Within OFR2, L21 FeCo2Ge (remark: doubtful) is found to have a spin polarisation near the Fermi level of -60.61 %.

Ba2ZnSi2SO6 (P1, no. 1) (middle impurity pair) was studied in PBEsol+D3, where its calculated widest gap near the Fermi level equals 3.385 eV and its calculated gap between filled and empty levels equals 3.385 eV.

Within r2SCAN+rVV10, the (001) surface of V4GaS8 (F-43m) (9.5 Å film) is found to have a density of states within about 0.2 eV of the Fermi level of 0.537 states/eV per atom.

Mg4ScTi3Rh4Pt4 (P-42m) was studied in r²SCAN, where its volume equals 15.3 Å³/atom.

Zr4Bi3 (I-43d, no. 220) was studied in PBEsol, where its density of states within about 0.4 eV of the Fermi level equals 0.779 states/eV per atom.

Within HSE06, YHfPt4Ga2 (P-6m2, no. 187) is found to have a calculated band gap of 0.00 eV.

SiSe2 (P-4m2) was studied in rSCAN (remark: doubtful: the result may have an error that comes from the set-up or the analysis), where its electron effective mass equals 0.25 m_e.

Manganese at the tungsten position (site 1 of 3) in W2N3 (Cm, no. 8) (1/12 substitution) was studied in PET-OMat-S (machine-learned potential), where its substitution energy equals 0.99 eV.

Within r²SCAN, Ge substituting for O in zircon-type ScVO4 (I41/amd) (1 in 24) is found to have a lattice constant c of 6.485 Å, a mean distance from the doped site to its nearest neighbour of 1.938 Å and a change in volume per atom of 4.865 %.

The (110) surface of IrRh2Pt (P4/mmm) (5.7 Å film) was studied in PBEsol, where its density of states within about 0.2 eV of the Fermi level equals 1.436 states/eV per atom.

Within optB88-vdW, Hf substituting for Sc in Sc2SnAs (R-3m) (1 in 14) is found to have a density of states within about 0.4 eV of the Fermi level of 0.402 states/eV per atom.

Within TM, Ta4TiWMo10 (Cmmm, no. 65) is found to have a formation energy of -0.14 eV/atom.

Within HSE06, the (001) facet of MgZrRh (Pnma, no. 62) (thickness t = 4.1 Å) (remark: doubtful: it includes the strain energy of another functional's geometry) is found to have a surface energy of 1.86 J/m2.

Within HSE06+D3(BJ), a 2D sheet of TiHfTaSe6 (Cm, no. 8) (1-layer) (remark: doubtful: it includes the strain energy of another functional's geometry) is found to have a formation energy of -1.03 eV/atom.

Within r2SCAN+rVV10, VMo2CrN4 (P3m1) is found to have a volume of 9.1 Å³/atom.

A neutral tin-on-palladium antisite defect (12-fold site) in Pd5SnGe (P4/mmm, no. 123) (28-atom supercell, referenced to the pure elements) was studied in PBEsol, where its formation energy equals 1.51 eV.

The (100) facet of SrPd2Au4 (I4/mmm, no. 139) (thickness t = 7.0 Å) was studied in PET-OMat-S (machine-learned potential), where its surface energy equals 0.83 J/m2.

A neutral zinc-on-silicon antisite defect (8-fold site) in Sc2Pt4ZnSi3 (P-4m2, no. 115) (supercell of 30 atoms) was studied in r²SCAN, where its density of states within about 0.4 eV of the Fermi level equals 0.547 states/eV per atom.

A neutral germanium monovacancy (site 3 of 5) in ordered Si0.5Ge2.5N4 (Pm, no. 6) (28-atom supercell, referenced to the pure elements) was studied in SevenNet-l3i5 (machine-learned potential), where its formation energy equals 8.98 eV.

Within r²SCAN, Ag2InGaGeO6 (C2, no. 5) is found to have a transverse speed of sound in a polycrystal of 2.293 km/s and an elastic Debye temperature of 321.7 K.

Oxygen at the phosphorus position (site 1 of 2) in La4P3F (Cmmm, no. 65) (1/12 substitution) was studied in LDA, where its density of states within about 0.4 eV of the Fermi level equals 0.414 states/eV per atom.

A neutral zinc-on-magnesium antisite defect (4-fold site) in Mg3ZnSn2O8 (Imm2, no. 44) (28-atom supercell, referenced to the pure elements) was studied in r2SCAN+D3(BJ)-ATM, where its formation energy equals 2.65 eV.

Within HSE06, the (010) surface of NbCuTe2 (P21/m) (3.8 Å film) is found to have a calculated band gap of 0.60 eV.

Within TASK, the (100) facet of SrAl2Te4 (P4/nbm, no. 125) (thickness t = 12.3 Å) is found to have an ionization potential of 5.92 eV.